initially bare amorphous InGaZnO4, after adsorbing 12.0 HF per nm², 1.16 nm² cell by HSE06//r2SCAN+rVV10 (remark: a rebuilt layer, which a real surface needn't reach; one patch of a glass that a learned potential made) => highest occupied level of the slab's upper half (relative to vacuum) -9.29 eV, lowest unoccupied level of the slab's upper half (relative to vacuum) -4.42 eV